DFT results

Crystal, Space group, Theory, Remark, r²SCAN barrier height Eb for dissociative chemisorption of gaseous NH3 [eV]
TiCuSi (210) surface, Pnma, DFT (r2SCAN), "on (210), with the saddle 0.08 eV below the gas", 0.00